First-principles data

4H-SiC (P63mc), K on C's site, on the 2b site with 4 Si neighbours at a mean 1.88 Å by DD-RSH-CAM -> nearest-neighbor K-Si distance (charge state +2) 2.62 Å, K off-site displacement, q = +2 0.05 Å, nearest-neighbor K-Si distance (charge state +1) 2.65 Å, K off-site displacement, q = +1 0.02 Å, nearest-neighbor K-Si distance (charge state 0) 2.67 Å, K off-site displacement, q = 0 0.02 Å